Simulation summary

Within r²SCAN, NaLi2TaSi4O12 (#4) is found to have a density of 3.84 g/cm³, an energy above competing phases of 29 meV/atom and a cohesive energy of 6.13 eV/atom.
Within r²SCAN+rVV10, zinc tin phosphide (ZnSnP2) (#160) is found to have a volume of 22.4 Å³/atom.
Within r²SCAN, Mn4NiSb2 (I4/mcm) is found to have a volume of 18.1 Å³/atom.
Within r²SCAN, Ba4Hf2MoO10 (I4/mmm) (no spin) is found to have a volume of 15.0 Å³/atom.
Within r²SCAN, CaMg3Se4 (#164) is found to have an energy of formation of -1.64 eV/atom.
Co5Ni3Pt7 (#65) was studied in r²SCAN, where its energy of formation equals -0.13 eV/atom.
Within r²SCAN+rVV10, Ni8In4TaTe8 (#194) is found to have a density of 8.29 g/cm³, an energy above competing phases of 63 meV/atom, a cohesive energy of 3.98 eV/atom and a states at Fermi level of 0.59 per eV per atom.
CsNa2Lu7O12 (#12) was studied in HSE06, where its calculated band gap equals 5.56 eV.